Calculated properties

Cl6K2SbTl (R3, No. 146)
functional: r²SCAN + SOC
valence-band spin-splitting energy: 0.00 meV
valence-band spin-splitting strength α_v: 0.16 eV Å
conduction-band split-off energy: 0.72 eV
spin-splitting energy ΔE (CB): 120 meV
conduction-band spin-splitting constant α: 0.92 eV Å

AsBr6Cs2Tl (Fm-3m, No. 225)
functional: r²SCAN + SOC
valence-band spin-splitting energy: 0.00 meV
valence-band spin-splitting strength α_v: 0.00 eV Å
conduction-band split-off energy: 0.62 eV
spin-splitting energy ΔE (CB): 0.00 meV
conduction-band spin-splitting constant α: 0.00 eV Å

B2CaO6Si (R-3, No. 148)
functional: r²SCAN + SOC
valence-band spin-splitting energy: 0.00 meV
valence-band spin-splitting strength α_v: 0.00 eV Å
spin-splitting energy ΔE (CB): 0.00 meV
conduction-band spin-splitting constant α: 0.00 eV Å

tetragonal lanthanum oxychloride (P4/nmm, No. 129)
functional: r²SCAN + SOC
valence-band spin-splitting energy: 0.00 meV
valence-band spin-splitting strength α_v: 0.00 eV Å
spin-splitting energy ΔE (CB): 0.00 meV
conduction-band spin-splitting constant α: 0.00 eV Å

Ca3GaN3 (R3m, No. 160)
functional: r²SCAN + SOC
valence-band spin-splitting energy: 1 meV
spin-splitting energy ΔE (CB): 0.00 meV

Cl6Cs2NaTl3 (C2/m, No. 12)
functional: r²SCAN + SOC
valence-band spin-splitting energy: 0.00 meV
valence-band spin-splitting strength α_v: 0.00 eV Å
spin-splitting energy ΔE (CB): 0.00 meV
conduction-band spin-splitting constant α: 0.00 eV Å

C22H14N8O14 (P-1)
functional: r²SCAN + SOC
valence-band spin-splitting energy: 0.00 meV
valence-band spin-splitting strength α_v: 0.00 eV Å
spin-splitting energy ΔE (CB): 0.00 meV
conduction-band spin-splitting constant α: 0.00 eV Å

potassium yttrium polyphosphate (C2/c, No. 15)
functional: r²SCAN + SOC
valence-band spin-splitting energy: 0.00 meV
valence-band spin-splitting strength α_v: 0.00 eV Å
spin-splitting energy ΔE (CB): 0.00 meV
conduction-band spin-splitting constant α: 0.00 eV Å

La2TaON3 (Immm)
functional: r²SCAN + SOC
valence-band spin-splitting energy: 0.00 meV
valence-band spin-splitting strength α_v: 0.00 eV Å
spin-splitting energy ΔE (CB): 0.00 meV
conduction-band spin-splitting constant α: 0.00 eV Å

LiNbO3-type magnesium metastannate
functional: r²SCAN + SOC
valence-band spin-splitting energy: 3 meV
spin-splitting energy ΔE (CB): 0.00 meV

Bi17O43P5Pb5 (Cm, No. 8)
functional: r²SCAN + SOC
valence-band spin-splitting energy: 13 meV
spin-splitting energy ΔE (CB): 6 meV
conduction-band spin-splitting constant α: 0.21 eV Å

Al2K2O7Sb2 (P-3m1, No. 164)
functional: r²SCAN + SOC
valence-band spin-splitting energy: 0.00 meV
valence-band spin-splitting strength α_v: 0.00 eV Å
spin-splitting energy ΔE (CB): 0.00 meV
conduction-band spin-splitting constant α: 0.00 eV Å

rubidium orthosilicate (C2/c, No. 15)
functional: r²SCAN + SOC
valence-band spin-splitting energy: 0.00 meV
valence-band spin-splitting strength α_v: 0.00 eV Å
spin-splitting energy ΔE (CB): 0.00 meV
conduction-band spin-splitting constant α: 0.00 eV Å

C12H12ClNO2S3 (P-1)
functional: r²SCAN + SOC
valence-band spin-splitting energy: 0.00 meV
valence-band spin-splitting strength α_v: 0.00 eV Å
spin-splitting energy ΔE (CB): 0.00 meV
conduction-band spin-splitting constant α: 0.00 eV Å

BSe4Tl (C2/c, No. 15)
functional: r²SCAN + SOC
valence-band spin-splitting energy: 0.00 meV
valence-band spin-splitting strength α_v: 0.00 eV Å
spin-splitting energy ΔE (CB): 0.00 meV
conduction-band spin-splitting constant α: 0.00 eV Å

Mg3Cd2O4(OH)2 (P-3m1)
functional: r²SCAN + SOC
valence-band spin-splitting energy: 0.00 meV
valence-band spin-splitting strength α_v: 0.00 eV Å
spin-splitting energy ΔE (CB): 0.00 meV
conduction-band spin-splitting constant α: 0.00 eV Å